First-principles data

Compound	System	Theory	Remark	Result
reaction CH3CH2CHC* → CH3CHCHC* + H* on Si-terminated ZrSi2(021) (axes c < a < b)	-	harmonic transition-state theory on optB88-vdW//rev-vdW-DF2	the same calculation in rev-vdW-DF2 missed its lab check on barriers	log10 of the forward rate constant in s⁻¹ (200 °C) 3.8; log10 of the forward rate constant in s⁻¹ (300 °C) 5.4; log10 of the forward rate constant in s⁻¹ (400 °C) 6.4; log10 of the backward rate constant in s⁻¹ (300 °C, per site at unit coverages) 2.1
dissociative electron attachment to gas-phase HNO yielding O⁻ and NH	-	CCSD(T)//ωB97X-D3(BJ)	not checked against measurements	thermochemical threshold energy at 0 K 3.63 eV
freestanding Hf$_{0.5}$Zr$_{0.5}$O$_2$ membrane with (201) faces and 8 cation layers, derived from the antipolar orthorhombic Pbca polymorph	pristine surface, alternating planes of hafnium and zirconium, indexed using lattice parameters 10.0, 5.2 and 5.1 Å	one-shot HSE06 on r2SCAN+rVV10 orbitals and geometries	not checked against measurements; the k-mesh can miss a band edge	electron affinity (from the bulk band edge, mean of both faces) 1.54 eV
the aqueous equilibrium [La(H2O)9]³⁺ ⇌ [La(OH)(H2O)7]²⁺ + H2O + H⁺	-	ωB97M-V/SMD//B3LYP-D4 with 12 explicit outer waters	this method missed its lab check; the method's mean absolute error on like measurements is 1.6 log units	pKa at 25 °C 9.9; standard Gibbs energy of reaction at 25 °C 56.8 kJ/mol